Simulation summary

Formula	Space group	Theory	ΔE_mix vs. I-42m Cu2CdSnTe4 and I-42m Cu2HgSnTe4 [meV per atom]
Cu4CdHgSn2Te8	Amm2	PBEsol	-0.049